DFT results

Crystal & Symmetry & System & Theory & Remark & Result \\
\hline
Ca2RhN2 & I4/mmm & - & optB88-vdW & - & formation energy from the elements -0.83 eV per atom \\
orthorhombic Bi$_{2}$As$_{2}$Se$_{3}$O$_{4}$ & Amm2 & - & SCAN+rVV10 & doubtful: it includes the strain energy of another functional's geometry & energy relative to the composition-weighted average of Bi$_{4}$Se$_{3}$O$_{4}$ and As$_{4}$Se$_{3}$O$_{4}$ in their Amm2 forms 22.83 meV/atom \\
orthorhombic ordered CdS$_{0.5}$Se$_{0.5}$ & Pmm2 & point defect V$_{Se}$[0] (site 1 of 3), 32-atom cell, from the pure elements & PET-OMat-S (machine-learned potential) & - & energy of formation 2.55 eV \\
B2 ScZn & Pm-3m & (1 1 0) slab, 7.0 Å film & DFT-HSE06 & - & work function φ 4.02 eV \\
monoclinic MnFe$_{2}$PdCo$_{2}$ & P2/m & - & DFT-PBEsol & - & net magnetic moment μ 2.17 μB/atom \\
tetragonal AgCuGa$_{4}$ & P4/mmm & (1 0 1) slab, 6.8 Å film & r2SCAN+rVV10 & - & N(E) within ~0.2 eV of E$_{F}$ 0.423 states/eV per atom \\
monoclinic MnFe$_{3}$CoPd$_{2}$Ni & C2/m & - & DFT-PBEsol & - & N(E) within ~0.4 eV of E$_{F}$ 1.119 states/eV per atom; spin polarization around the Fermi energy -27.18 %; isotropic shear modulus μ (Hill approximation) 74.56 GPa; VRH Young's modulus 194.8 GPa; highest spin moment of any atom 3.100 μ_B; VRH Poisson's ratio 0.306 \\
tetragonal Zr$_{5}$Te$_{4}$ & I4/m & (0 0 1) slab, 3.8 Å film & DFT-HSE06 & doubtful: it includes the strain energy of another functional's geometry & surface energy per unit area 1.10 J/m2 \\